Crystal & Space group & Functional & Result \\
\hline
VMoAs2 & Pmc21 & DFT (r2SCAN) & 3d orbital population per V atom (occupied states) 3.9; DOS-weighted average of E − E$_{F}$ over occupied V 3d states -2.03 eV; 4d orbital population per Mo atom (occupied states) 5.4; DOS-weighted average of E − E$_{F}$ over occupied Mo 4d states -2.71 eV; 4s orbital population per As atom (occupied states) 1.6; DOS-weighted average of E − E$_{F}$ over occupied As 4s states -11.80 eV \\
Ba2Y2O5 & C2/m & DFT (r2SCAN) & 5p orbital population per Ba atom (occupied states) 5.9; centre of gravity of the occupied Ba 5p states with respect to the top of the valence band -10.91 eV; 4d orbital population per Y atom (occupied states) 1.3; centre of gravity of the occupied Y 4d states with respect to the top of the valence band -2.01 eV; 2p orbital population per O atom (occupied states) 5.1; centre of gravity of the occupied O 2p states with respect to the top of the valence band -1.42 eV \\
LaGaSnGe & Pmmm & DFT (r2SCAN) & 5d orbital population per La atom (occupied states) 2.4; DOS-weighted average of E − E$_{F}$ over occupied La 5d states -2.88 eV; 4f orbital population per La atom (occupied states) 0.2; DOS-weighted average of E − E$_{F}$ over occupied La 4f states -1.36 eV; 4s orbital population per Ga atom (occupied states) 1.3; DOS-weighted average of E − E$_{F}$ over occupied Ga 4s states -5.50 eV \\
KFeF$_{4}$ & Cmcm & r2SCAN+U & 3p orbital population per K atom (occupied states) 6.0; centre of gravity of the occupied K 3p states with respect to the top of the valence band -9.74 eV; 3d orbital population per Fe atom (occupied states) 5.5; centre of gravity of the occupied Fe 3d states with respect to the top of the valence band -5.13 eV; 2p orbital population per F atom (occupied states) 5.7; centre of gravity of the occupied F 2p states with respect to the top of the valence band -2.15 eV \\
AuCrGeSe$_{3}$ & Cmcm & DFT (r2SCAN) & 5d orbital population per Au atom (occupied states) 9.5; centre of gravity of the occupied Au 5d states with respect to the top of the valence band -4.26 eV; 3d orbital population per Cr atom (occupied states) 4.7; centre of gravity of the occupied Cr 3d states with respect to the top of the valence band -2.57 eV; 4s orbital population per Ge atom (occupied states) 1.8; centre of gravity of the occupied Ge 4s states with respect to the top of the valence band -7.42 eV \\
Bi2(SO4)3 & R-3 & DFT (r2SCAN) & 2p orbital population per O atom (occupied states) 4.9; centre of gravity of the occupied O 2p states with respect to the top of the valence band -2.92 eV \\
Sr$_{4}$MgIn$_{2}$ & R-3m & DFT (r2SCAN) & 5s orbital population per In atom (occupied states) 1.6; DOS-weighted average of E − E$_{F}$ over occupied In 5s states -5.00 eV; 5p orbital population per In atom (occupied states) 3.6; DOS-weighted average of E − E$_{F}$ over occupied In 5p states -0.76 eV \\
VWIr$_{6}$ & P4/mmm & DFT (r2SCAN) & 3d orbital population per V atom (occupied states) 3.8; DOS-weighted average of E − E$_{F}$ over occupied V 3d states -2.89 eV; 5d orbital population per W atom (occupied states) 4.8; DOS-weighted average of E − E$_{F}$ over occupied W 5d states -4.29 eV; 5d orbital population per Ir atom (occupied states) 7.9; DOS-weighted average of E − E$_{F}$ over occupied Ir 5d states -4.04 eV \\
BiNi2SnO6 & R3 & r2SCAN+U & 6s orbital population per Bi atom (occupied states) 1.5; centre of gravity of the occupied Bi 6s states with respect to the top of the valence band -8.87 eV; 6p orbital population per Bi atom (occupied states) 1.2; centre of gravity of the occupied Bi 6p states with respect to the top of the valence band -4.92 eV; 3d orbital population per Ni atom (occupied states) 8.2; centre of gravity of the occupied Ni 3d states with respect to the top of the valence band -3.21 eV \\
Ca$_{2}$MgNi$_{4}$Ge$_{3}$ & P-4m2 & DFT (r2SCAN) & 3d orbital population per Ni atom (occupied states) 9.0; DOS-weighted average of E − E$_{F}$ over occupied Ni 3d states -1.91 eV; 4s orbital population per Ge atom (occupied states) 1.6; DOS-weighted average of E − E$_{F}$ over occupied Ge 4s states -9.03 eV; 4p orbital population per Ge atom (occupied states) 3.5; DOS-weighted average of E − E$_{F}$ over occupied Ge 4p states -3.23 eV \\
Mg$_{4}$AgAl & I422 & DFT (r2SCAN) & 4d orbital population per Ag atom (occupied states) 9.8; DOS-weighted average of E − E$_{F}$ over occupied Ag 4d states -5.82 eV; 3p orbital population per Al atom (occupied states) 3.6; DOS-weighted average of E − E$_{F}$ over occupied Al 3p states -2.82 eV \\
La$_{6}$BiAs$_{3}$Te$_{2}$ & C2/m & r2SCAN+rVV10 & 5d orbital population per La atom (occupied states) 2.0; 4f orbital population per La atom (occupied states) 0.2; DOS-weighted average of E − E$_{F}$ over occupied La 4f states -2.10 eV; 6s orbital population per Bi atom (occupied states) 1.6; DOS-weighted average of E − E$_{F}$ over occupied Bi 6s states -10.58 eV; 6p orbital population per Bi atom (occupied states) 3.7 \\
FeZn$_{8}$ & I4/mmm & DFT (r2SCAN) & 3d orbital population per Fe atom (occupied states) 7.0; DOS-weighted average of E − E$_{F}$ over occupied Fe 3d states -2.56 eV; 3d orbital population per Zn atom (occupied states) 10; DOS-weighted average of E − E$_{F}$ over occupied Zn 3d states -8.02 eV \\
C$_{12}$H$_{8}$N$_{2}$O$_{4}$S$_{3}$ & P-1 & r2SCAN+rVV10 & 2p orbital population per C atom (occupied states) 2.7; centre of gravity of the occupied C 2p states with respect to the top of the valence band -4.78 eV; 1s orbital population per H atom (occupied states) 0.7; centre of gravity of the occupied H 1s states with respect to the top of the valence band -5.69 eV; 2p orbital population per O atom (occupied states) 4.4; centre of gravity of the occupied O 2p states with respect to the top of the valence band -3.74 eV \\
CoV5(PO4)6 & P1 & r2SCAN+U & 2p orbital population per O atom (occupied states) 5.0; centre of gravity of the occupied O 2p states with respect to the top of the valence band -4.80 eV \\
Li$_{4}$GaRhO$_{6}$ & C2 & DFT (r2SCAN) & 2p orbital population per O atom (occupied states) 5.0; DOS-weighted average of E − E$_{F}$ over occupied O 2p states -3.10 eV \\
TlBrF2 & C2/m & r2SCAN+rVV10 & 6s orbital population per Tl atom (occupied states) 0.8; centre of gravity of the occupied Tl 6s states with respect to the top of the valence band -5.45 eV; 6p orbital population per Tl atom (occupied states) 0.7; centre of gravity of the occupied Tl 6p states with respect to the top of the valence band -2.94 eV; 4p orbital population per Br atom (occupied states) 5.1; centre of gravity of the occupied Br 4p states with respect to the top of the valence band -1.30 eV \\
Zr$_{4}$Co$_{2}$In$_{5}$ & P2/m & DFT (r2SCAN) & 4d orbital population per Zr atom (occupied states) 3.1; DOS-weighted average of E − E$_{F}$ over occupied Zr 4d states -2.07 eV; 3d orbital population per Co atom (occupied states) 7.8; DOS-weighted average of E − E$_{F}$ over occupied Co 3d states -2.20 eV; 5s orbital population per In atom (occupied states) 1.1; DOS-weighted average of E − E$_{F}$ over occupied In 5s states -5.90 eV \\
LaFe2Al9 & P6/mmm & DFT (r2SCAN) & 3p orbital population per Al atom (occupied states) 2.1; DOS-weighted average of E − E$_{F}$ over occupied Al 3p states -3.51 eV \\
Y$_{2}$Sc$_{2}$BiP & I4mm & DFT (r2SCAN) & 4d orbital population per Y atom (occupied states) 2.2; DOS-weighted average of E − E$_{F}$ over occupied Y 4d states -1.87 eV; 3d orbital population per Sc atom (occupied states) 1.9; DOS-weighted average of E − E$_{F}$ over occupied Sc 3d states -1.44 eV; 6s orbital population per Bi atom (occupied states) 1.6; DOS-weighted average of E − E$_{F}$ over occupied Bi 6s states -11.58 eV \\
AgRuO$_{3}$ & Pmmm & DFT (r2SCAN) & 4d orbital population per Ag atom (occupied states) 9.7; DOS-weighted average of E − E$_{F}$ over occupied Ag 4d states -3.33 eV; 4d orbital population per Ru atom (occupied states) 5.8; DOS-weighted average of E − E$_{F}$ over occupied Ru 4d states -4.01 eV; 2p orbital population per O atom (occupied states) 4.8; DOS-weighted average of E − E$_{F}$ over occupied O 2p states -4.50 eV \\
USn$_{4}$Se$_{7}$ & Cm & r2SCAN+rVV10 & 4p orbital population per Se atom (occupied states) 4.4; DOS-weighted average of E − E$_{F}$ over occupied Se 4p states -2.98 eV \\
La$_{4}$Rh$_{2}$In$_{5}$ & P2/m & DFT (r2SCAN) & 5s orbital population per In atom (occupied states) 1.2; DOS-weighted average of E − E$_{F}$ over occupied In 5s states -5.29 eV; 5p orbital population per In atom (occupied states) 1.9; DOS-weighted average of E − E$_{F}$ over occupied In 5p states -1.96 eV \\
Li$_{2}$CaPuCl$_{8}$ & P-1 & r2SCAN+U & 6d orbital population per Pu atom (occupied states) 2.2; 5f orbital population per Pu atom (occupied states) 4.8; centre of gravity of the occupied Pu 5f states with respect to the top of the valence band -1.56 eV; 3p orbital population per Cl atom (occupied states) 5.5; centre of gravity of the occupied Cl 3p states with respect to the top of the valence band -1.25 eV \\
BaNi2Cu & R3m & DFT (r2SCAN) & 5p orbital population per Ba atom (occupied states) 6.0; DOS-weighted average of E − E$_{F}$ over occupied Ba 5p states -13.90 eV; 3d orbital population per Ni atom (occupied states) 9.0; DOS-weighted average of E − E$_{F}$ over occupied Ni 3d states -1.67 eV; 3d orbital population per Cu atom (occupied states) 9.8; DOS-weighted average of E − E$_{F}$ over occupied Cu 3d states -3.18 eV \\
La$_{2}$Rh$_{2}$Zn$_{15}$ & R-3m & DFT (r2SCAN) & 3d orbital population per Zn atom (occupied states) 10; DOS-weighted average of E − E$_{F}$ over occupied Zn 3d states -7.57 eV \\
Sr$_{3}$Pd$_{3}$Cu & C2/m & DFT (r2SCAN) & 4d orbital population per Pd atom (occupied states) 9.7; DOS-weighted average of E − E$_{F}$ over occupied Pd 4d states -2.59 eV; 3d orbital population per Cu atom (occupied states) 9.8; DOS-weighted average of E − E$_{F}$ over occupied Cu 3d states -2.44 eV \\
Y6Sn2AsTe3 & C2/m & r2SCAN+rVV10 & 4d orbital population per Y atom (occupied states) 2.0; 5s orbital population per Sn atom (occupied states) 1.3; DOS-weighted average of E − E$_{F}$ over occupied Sn 5s states -7.40 eV; 5p orbital population per Sn atom (occupied states) 3.3; DOS-weighted average of E − E$_{F}$ over occupied Sn 5p states -1.72 eV; 4s orbital population per As atom (occupied states) 1.5 \\
Na$_{2}$Nb$_{3}$F$_{9}$ & C2/m & DFT (r2SCAN) & 4d orbital population per Nb atom (occupied states) 3.2; centre of gravity of the occupied Nb 4d states with respect to the top of the valence band -3.28 eV; 2p orbital population per F atom (occupied states) 5.6; centre of gravity of the occupied F 2p states with respect to the top of the valence band -6.47 eV \\
Fr$_{2}$Au$_{2}$Tl & C2/c & DFT (r2SCAN) & 5d orbital population per Au atom (occupied states) 9.8; DOS-weighted average of E − E$_{F}$ over occupied Au 5d states -4.03 eV; 6s orbital population per Tl atom (occupied states) 1.8; DOS-weighted average of E − E$_{F}$ over occupied Tl 6s states -6.36 eV; 6p orbital population per Tl atom (occupied states) 1.9; DOS-weighted average of E − E$_{F}$ over occupied Tl 6p states -2.25 eV \\
Ni$_{2}$IrTe$_{6}$ & P-31m & r2SCAN+rVV10 & 5p orbital population per Te atom (occupied states) 4.1; DOS-weighted average of E − E$_{F}$ over occupied Te 5p states -3.57 eV \\
Sm$_{3}$InN & Pm-3m & DFT (r2SCAN) & 5d orbital population per Sm atom (occupied states) 1.9; DOS-weighted average of E − E$_{F}$ over occupied Sm 5d states -2.07 eV; 5s orbital population per In atom (occupied states) 1.2; DOS-weighted average of E − E$_{F}$ over occupied In 5s states -5.63 eV; 5p orbital population per In atom (occupied states) 2.5; DOS-weighted average of E − E$_{F}$ over occupied In 5p states -1.55 eV \\